Computed values

Co(acac)3/SiH₃CH₃ thermal ALD process for CoSi₂ on Si-terminated CoSi₂(111), doses: 10 Pa for 2 s then 100 Pa for 10 s, with 5 s purges, acac: acetylacetonate / a mean-field microkinetic model on r2SCAN+rVV10//rev-vdW-DF2 (worse than guessing on published processes) (remark: this model missed its lab check; growth from the precursor alone may be false; the model has no sink for the precursor's carbon, so any that stays limits growth; no growth of CoSi2, with solid C favoured; that may be false, as this functional puts deposition too far uphill) / net growth per cycle (GPC) of Co at 200 °C 0.00 atoms/nm² / net growth per cycle (GPC) of Si at 200 °C 0.00 atoms/nm² / net growth per cycle (GPC) of Co at 300 °C 0.00 atoms/nm² / net growth per cycle (GPC) of Si at 300 °C 0.00 atoms/nm² / net growth per cycle (GPC) of Co at 400 °C 0.00 atoms/nm² / net growth per cycle (GPC) of Si at 400 °C 0.00 atoms/nm²
thermal ALD of CoSi on Co/Si-terminated CoSi(100) from Co(tmeda)Cl2, then SiH3N(CH3)2, doses: 10 Pa for 2 s then 100 Pa for 10 s, with 5 s purges, tmeda: tetramethylethylenediamine / a mean-field microkinetic model on optB88-vdW//rev-vdW-DF2 (worse than guessing on published processes) (remark: this model missed its lab check; growth from the precursor alone may be false; the precursor already loosens a ligand as it lands; the model has no sink for the precursor's carbon, so any that stays limits growth; some by-products' volatility is assumed; self-limited growth, off the film's composition, with solid C favoured; the amount may depend on the film's assumed reach) / net growth per cycle (GPC) of Co at 300 °C 17 atoms/nm² / net growth per cycle (GPC) of Si at 300 °C 34 atoms/nm²
cobalt thermal ALD on the Co(0001) surface by alternating CoCl₂ and H₂O pulses, doses: 10 Pa for 2 s then 100 Pa for 10 s, with 5 s purges / a mean-field microkinetic model on r2SCAN+rVV10//rev-vdW-DF2 (worse than guessing on published processes) (remark: this model missed its lab check; growth may be false or begin too cold, as the functionals may put it too far downhill; no growth of Co, with solid Co3O4 favoured; that may be false, as this functional puts deposition too far uphill) / net growth per cycle (GPC) of Co at 300 °C 0.00 atoms/nm² / net growth per cycle (GPC) of Co at 400 °C 0.00 atoms/nm²